compound, system, theory, remark, C_Q (e²qQ/h) of ⁷¹Ga [MHz], quadrupole asymmetry parameter η
amorphous phase of In-Ga-Zn-O with 1:4:1 cation stoichiometry, "Ga atom (bonded to 5 O; 3.98 Å from the defect) at an O vacancy holding one H (charge +1; as H on metal; the missing O was bonded to 1 In, 1 Ga and 1 Zn; nearest metals Ga at 1.9 Å, In at 2.1 Å, Zn at 2.2 Å, Ga at 3.5 Å and Zn at 3.6 Å)", r²SCAN, "such values missed their lab check; a learned potential made the glass; the sign means little, as η is near 1", -18.4, 0.96